First-principles data

crystal & case & functional & spin population at the Mo center \\
\hline
[MoO(C$_{4}$H$_{4}$O$_{6}$)(OH)(H$_{2}$O)$_{2}$]⁰(aq) & distorted octahedral, doublet, ligand bound by 1 alcohol O and 1 carboxyl O, protonated at alcohol O and carboxyl O; ligand, in any protonation state: L-tartrate & ωB97M-V/SMD//B3LYP-D4 with no outer waters & 0.97 \\
[MoO(C$_{2}$H$_{4}$NO$_{2}$)(OH)$_{2}$(H$_{2}$O)]⁰(aq) & distorted octahedral, doublet, ligand bound by 1 amine N and 1 carboxyl O; ligand, in any protonation state: glycinate & ωB97M-V/SMD//B3LYP-D4 with no outer waters & 0.98 \\